Calculated properties

[PET-OMAD-S (machine-learned potential)] CaHfPt2Al (I-4m2): bulk modulus = 111 GPa
[DFT (PBEsol)] Hf4ZnAlN2 (P-6m2): bulk modulus = 160 GPa